Calculated properties

According to PBE+D3(BJ), NbSSe [#164] (P-3m1 order with 10% unlike pairs) (remark: doubtful) has a density of states within about 0.4 eV of the Fermi level of 0.688 states/eV per atom.

At the PBEsol0 level, FeLi2O3 [#36] (-1% biaxial strain in the (100) plane) (remark: doubtful: the step to a band edge, which was taken from another method's bands, may not hold here) shows a calculated smallest direct gap of 2.970 eV.

At the GGA-PBE level, ordered Ta0.5Nb0.5Co2 [#164] (-1% biaxial strain in the (0001) plane) shows a volume of 12.5 Å³ per atom.

According to PBE0, zinc-blende tin monocarbide has a calculated smallest direct gap of 2.299 eV.

According to r²SCAN, K3Cu3As2 [R-3m] (+1.5% biaxial strain in the (0001) plane) has an energy relative to the unstrained cell of 1.285 meV/atom and a mean in-plane stress, positive in tension of 0.634 GPa.

According to SevenNet-l3i5 (machine-learned potential), CoCrBr4 [#65] (at 6 GPa) has a volume of 22.3 Å³ per atom.

According to LDA, Nb3Ru2N5 [#166] (at 9 GPa) has a density of states within about 0.2 eV of the Fermi level of 0.361 states/eV per atom.

At the GFN1-xTB (tight binding) level, WMo3S5Se3 [Pm] (+4.5% shear strain between [010] and [001]) (remark: doubtful: it relaxed to a cell whose proportions differ from the given one's by over 8%) shows a lowest optical phonon at the zone centre (negative if imaginary) of 18.73 cm⁻¹.